When the reaction O-H* + Mo(C6H6)2 → O-Mo(C6H6)(C6H6·H)* at a full inhibitor layer of acetic acid (bound by AcOH + OH* → C2H3O2* + H2O; 3.4 per nm²) on amorphous SiO2 with 4.1×10¹⁴ OH/cm² (cell footprint 1.45 nm²) is calculated with rev-vdW-DF2//r2SCAN+rVV10 (remark: not checked against measurements; a structure isn't fully relaxed; one patch of a glass that a learned potential made; the slab has a lower form), the ΔE‡ relative to the separated reactants is 2.00 eV, the change in transition-state energy due to the inhibitor (inhibited − uninhibited, most favorable site on each) is 1.99 eV and the reaction energy with the products still adsorbed, referenced to the separated reactants is 1.34 eV.